[PBEsol] orthorhombic TiP2OS6 (Fdd2, orthorhombic): mean linear thermal expansion coefficient at 300 K (full QHA, PBEsol) = 25.6 ×10⁻⁶ K⁻¹, degree of compensation of positive thermal expansion by NTE modes at T = 300 K, calculated with PBEsol = 3 %
[HSE06] Ca13Mg8Te7O42 (R3): calculated band-gap energy = 5.01 eV
[r²SCAN+rVV10] monoclinic CaPbSb2Br4 (P21/m, monoclinic): electron density-of-states effective mass = 0.48 m0, minimum directional electron effective mass = 0.18 m0, effective electron mass m_n* in the direction of largest mass = 9.21 m0, splitting between the lowest and next conduction bands at the conduction band minimum = 0.31 eV, DOS effective mass m_d* for holes = 3.86 m0, effective hole mass m_h* along the direction of smallest mass = 2.89 m0
[DD-RSH-CAM with spin-orbit coupling] Tl2AsF5 (Fmm2): calculated DD-RSH-CAM minimum direct gap minus fundamental gap = 0.40 eV
[r²SCAN] cubic AuAl (P213, cubic): density ρ = 11.24 g cm⁻³, energy relative to the most stable decomposition products = 94 meV per atom, cohesive energy = 3.82 eV atom⁻¹, Fermi-level density of states = 0.15 per eV per atom; vs expt.: AuAl (monoclinic B31, P21/m): density = 10.7 g/cm³
[r²SCAN] rhombohedral Nb2In7C (R-3m, rhombohedral): density ρ = 7.46 g cm⁻³, cohesive energy = 3.92 eV atom⁻¹, Fermi-level density of states = 0.47 per eV per atom
[r²SCAN+rVV10] Zr5NiAl2 (I4/mcm): maximum plasma frequency = 3.31 eV, maximum-to-median ratio of the three principal plasma frequencies = 1.5
[r²SCAN+rVV10] monoclinic K2HBr5 (P2/m, monoclinic): formation energy = -1.06 eV atom⁻¹
[HSE06+D3] orthorhombic InTeI (Pnnm, orthorhombic): calculated band-gap energy = 2.10 eV
[r²SCAN] kagome FeSn: density ρ = 7.89 g cm⁻³, energy relative to the most stable decomposition products = 69 meV per atom, cohesive energy = 3.89 eV atom⁻¹, Fermi-level density of states = 0.45 per eV per atom
[optB86b-vdW] K2Sr2Sb4I3 (I4/mmm): density ρ = 4.83 g cm⁻³, energy relative to the most stable decomposition products = 81 meV per atom, Fermi-level density of states = 0.26 per eV per atom
[HSE06] tetragonal LiCa2Ta3O10 (I-4m2, tetragonal): formation energy = -2.97 eV atom⁻¹
[r²SCAN+rVV10] orthorhombic SnBr2 (Pnna, orthorhombic): calculated Kane energy E_P of the lowest direct interband transition = 0.08 eV
[r²SCAN] rhombohedral Sr2Mg7As6 (R-3, rhombohedral): net spin moment = 0.00 μ_B/atom
[r²SCAN+rVV10] SbI3 (R3c): formation energy = -0.31 eV atom⁻¹; vs expt.: SbI3 (R-3): formation enthalpy = -24 kcal/mol (298 K)
[PET-OMAD, harmonic, on a structure that the potential relaxed and DFT didn't] orthorhombic Ca2ZnSi3 (Imm2, orthorhombic): lowest Γ-point optical phonon frequency from a machine-learned potential (negative if imaginary) = 80 cm-1, ω_max(Γ) (MLIP, no LO-TO splitting) = 452 cm-1, phonon ω_min over cell-doubling q (ML potential, < 0 if imaginary) = 50 cm-1, largest imaginary phonon frequency from a machine-learning potential (given as negative, 0 if none) = 0 cm-1, phonon ω_max (MLIP) = 456 cm-1, ⟨ω_ph⟩ (ML potential) = 215 cm-1
[r²SCAN+rVV10] rock salt PbSe: net spin moment = 0.00 μ_B/atom
[r²SCAN+rVV10] alpha-ZrI2 (P21/m, monoclinic): effective mass of electrons = 1.07 m0
[r²SCAN+rVV10 with independent particles and HSE06's gap] triclinic In2Sn17 (P1, triclinic): ε_∞ (IPA) = 19.19, spread of the absorption onset energy E_onset between polarisations = 0.07 eV, photovoltaic efficiency limit for an absorber thickness of 30 nm = 20.1 %, optical absorption coefficient α at 589 nm = 56.44 per μm
[r²SCAN] rhombohedral RbHgF3 (R-3c, rhombohedral): formation energy = -2.00 eV atom⁻¹
[r²SCAN] orthorhombic Sr2Pt2Be (Immm, orthorhombic): net spin moment = 0.00 μ_B/atom
[HSE06] TiO(SeO3) (P21/c): static dielectric constant = 11.4
[r²SCAN] Zr2BeSi (Amm2): formation energy = -0.68 eV atom⁻¹
[HSE06] LiCuIn2S4 (I-4): volume per atom = 22.1 Å³ per atom
[r²SCAN+D4] C3SeCl (Pma2): net spin moment = 0.00 μ_B/atom
[r²SCAN] orthorhombic ScGe (Cmcm, orthorhombic): root mean square Fermi velocity = 5.00 10⁵ m/s
[r²SCAN] rhombohedral KNa3Pb4O6 (R3, rhombohedral): density ρ = 6.14 g cm⁻³, cohesive energy = 3.69 eV atom⁻¹
[HSE06+D3] trigonal Ca2MgAsI3 (P3m1, trigonal): calculated band-gap energy = 1.92 eV
[LDA] CeRh6Si4 (P-6m2): TDDFT absorption depth at 30.4 nm = 16.3 nm, TDDFT absorption depth at 58.4 nm = 7.6 nm, TDDFT reflectance at 30.4 nm = 1.4 %, TDDFT reflectance at 58.4 nm = 16.0 %
[PBEsol] A15 Nb3Sn: density ρ = 9.08 g cm⁻³, Fermi-level density of states = 1.86 per eV per atom; vs expt.: density = 8.92 g/cm³
[r²SCAN+U] BaY2NiO5 (Immm): formation energy = -3.13 eV atom⁻¹
[isotropic Eliashberg theory in PBEsol] ThSi2-type YSi2: T_c (isotropic Migdal–Eliashberg) = 4.7 K